Calculated properties

Formula; Space group; Theory; Density [g/cm³]; Lattice constant a [Å]; Lattice constant b [Å]; Lattice constant c [Å]; Mean distance from Mo to its 14 nearest neighbours [Å]
Hf10MoWCu4; Cmmm, #65; GGA-PBEsol; 13.46; 6.257; 13.41; 6.818; 3.073